Calculated properties

When the SnTe (11$\bar{2}$0) surface [No. 194] (d$_{slab}$ = 10.8 Å) is calculated with DFT-HSE06, the computed energy band gap is 0.00 eV. In the lab, bulk SnTe (phase not stated) shows a band gap of 0.3 eV (4 K, approximate).

We ran MS1 on a substitutional As impurity at the Sn site in kesterite Cu$_2$ZnSnSe$_4$ [No. 82] (site fraction 1/5) (remark: doubtful: it includes the strain energy of another functional's geometry) and found that its substitution energy is 1.36 eV.

We ran DFT-HSE06 on the MgZrPdCu (110) surface [No. 216] (d$_{slab}$ = 9.1 Å) (remark: doubtful: it includes the strain energy of another functional's geometry) and found that its surface energy γ is 1.45 J m-2.

We ran r2SCAN+D4 on δ′-SrSiO$_3$ and found that its computed largest gap near E$_F$ is 5.459 eV and its computed energy of the lowest unoccupied state relative to the highest occupied state is 5.459 eV.

When the (100) surface of MgGaNO [Pca21] (14.0 Å film) is calculated with DFT-HSE06, the computed minimum direct band gap is 2.993 eV.

When the (110) surface of Zr5Ru4Cu [P4/mmm] (9.1 Å film) is calculated with r2SCAN+SOC (remark: doubtful: it includes the strain energy of another functional's geometry), the surface energy γ is 2.08 J m-2.

We ran PET-OMAD-S (machine-learned potential) on a neutral Ge vacancy (10-fold site) in Ta10Ge5Si [F222] (32-atom cell, from the pure elements) and found that its energy of formation is 3.74 eV.

We ran DFT-HSE06 on the (11-20) surface of Ti4AlSiN2 [P-6m2] (5.9 Å film) and found that its computed energy band gap is 0.00 eV.

We ran DFT-PBEsol on a neutral Ti vacancy in Ti$_3$In [No. 221] (In-rich environment, 32 atoms per supercell) and found that its energy of formation is 1.75 eV.

When Ga2Al5GeSb8 [P1] (close pair) is calculated with GAM (remark: doubtful: it includes the strain energy of another functional's geometry), the pair interaction energy (negative = attractive) is -0.006 eV.

We ran r2SCAN+D3(BJ) on a neutral In-on-Ga antisite (next to 1 In and 3 S) in In3GaSe2S2 [Pm] (32-atom cell, from the pure elements) and found that its energy of formation is -0.09 eV.

We ran HSE12 on a substitutional Pt impurity at the Ag site in Ca$_2$IrAgC [No. 123] (site fraction 1/6) and found that its N(E) within ~0.4 eV of E$_F$ is 0.244 states/eV per atom.

We ran HSEsol on a neutral N vacancy in Sr$_3$RhN$_3$ [No. 176] (28-atom simulation cell) and found that its N(E) within ~0.4 eV of E$_F$ is 0.270 states/eV per atom.

We ran DFT-HSE06 on RhCoZnSn [No. 216] (remark: doubtful) and found that its VRH shear modulus G is 48.99 GPa, its Hill-averaged Young's modulus is 131.7 GPa, its single-crystal elastic constant C11 is 176.8 GPa, its single-crystal elastic constant C12 is 123.4 GPa, its single-crystal elastic constant C44 is 73.51 GPa and its Poisson's ratio (Hill) is 0.344.

We ran DFT-PBEsol on KIrSe2 [R-3m] (remark: without LO-TO splitting) and found that its highest phonon wavenumber at q = 0 (without LO–TO splitting) is 220 1/cm.

We ran DFT-r2SCAN on a substitutional Ga impurity at the Sn site in Pd$_2$AgSn$_2$ [No. 164] (site fraction 1/12) and found that its N(E) within ~0.4 eV of E$_F$ is 0.298 states/eV per atom.

We ran DFT-PBEsol on the Sc$_6$MoAs$_2$ (10$\bar{1}$0) surface [No. 189] (d$_{slab}$ = 18.8 Å) and found that its work function Φ is 2.94 eV.

We ran DFT-r2SCAN on the YSc$_2$InN$_4$ (110) surface [No. 74] (d$_{slab}$ = 6.9 Å) and found that its ionisation energy is 3.87 eV.

When the CoNiCu$_3$ (11$\bar{2}$0) surface [No. 160] (d$_{slab}$ = 6.2 Å) is calculated with AM05 (remark: doubtful: it includes the strain energy of another functional's geometry), the surface energy γ is 2.59 J m-2.

We ran DFT-HSE06 on a neutral Ir-on-S antisite (site 2 of 2) in CuIrS$_2$ [No. 11] (32-atom simulation cell) (remark: doubtful) and found that its computed largest gap near E$_F$ is 1.165 eV.

We ran MS-PBEl on Pt5NiGeSi2 [Cm] and found that its N(E) within ~0.4 eV of E$_F$ is 0.270 states/eV per atom.

When CsTlCu$_2$Cl$_4$ [No. 23] is calculated with DFT-r2SCAN, the cell parameter a is 7.514 Å, the b is 8.021 Å, the lattice constant c is 8.137 Å, the ρ is 4.104 g/cm³, the mean NN distance is 2.411 Å and the separation of the closest pair of atoms is 2.117 Å.

We ran DFT-HSE06 on Ga$_4$Al$_3$As$_7$ [No. 146] and found that its computed largest gap near E$_F$ is 2.000 eV and its computed energy of the lowest unoccupied state relative to the highest occupied state is 2.000 eV.

When a nanosheet of Al$_2$Si$_2$P$_3$Br$_3$ [No. 157] (3L) is calculated with rev-vdW-DF2 (remark: doubtful), the E$_{vac}$ − E$_{CBM}$ is 4.54 eV.

We ran DFT-HSE06 on Pd$_3$PtP$_2$Te$_6$ [No. 164] (remark: doubtful: it includes the strain energy of another functional's geometry) and found that its formation energy referenced to the P$\bar{3}$m1 phases of Pd$_2$PTe$_3$ and Pt$_2$PTe$_3$ is 5.768 meV per atom.

When the YScTe (100) surface [No. 129] (d$_{slab}$ = 6.3 Å) is calculated with r2SCAN+SOC, the work function Φ is 3.36 eV.

When the Sr$_2$ZnPBi (010) surface [No. 11] (d$_{slab}$ = 4.5 Å) is calculated with PBEsol+D3(BJ), the E$_{vac}$ − E$_{CBM}$ is 2.95 eV.

We ran DFT-HSE06 on ScTi$_3$Co$_2$Ni$_6$ [No. 8] (remark: doubtful: it includes the strain energy of another functional's geometry) and found that its formation enthalpy is -0.14 eV atom⁻¹.

When a neutral Se-on-Sn antisite in LaSnSe [No. 129] (24-atom simulation cell) is calculated with rev-vdW-DF2, the N(E) within ~0.4 eV of E$_F$ is 0.484 states/eV per atom.

We ran r2SCAN+D3(BJ)-ATM on a neutral Pt vacancy in NbPtPd4 [Cmmm] (36-atom cell) and found that its N(E) within ~0.4 eV of E$_F$ is 0.623 states/eV per atom.

We ran r2SCAN+D3(BJ) on a neutral In vacancy (site 1 of 7) in In$_7$NAs$_6$ [No. 160] (relative to the pure elements, supercell of 42 atoms) (remark: doubtful: it includes the strain energy of another functional's geometry) and found that its energy of formation is 3.93 eV.

We ran DFT-PBEsol on Na$_2$H$_4$InO$_4$Cl [No. 129] and found that its atomic volume is 13.1 Å³/atom.